DFT results

- orthorhombic F4 Li2 O1 V1 (Cmcm, #63): r2SCAN+U volume 11.2 Å³ per atom
- triclinic Al17 N3 O21 (P1, #1): hybrid DFT (HSE06) volume 9.1 Å³ per atom
- orthorhombic Ba1 Cu1 S3 Y1 (Cmcm, #63): hybrid DFT (HSE06) volume 23.2 Å³ per atom
- monoclinic lanthanum orthoantimonate (P2_1/c, #14), nonmagnetic calculation: DFT (r2SCAN) volume 19.3 Å³ per atom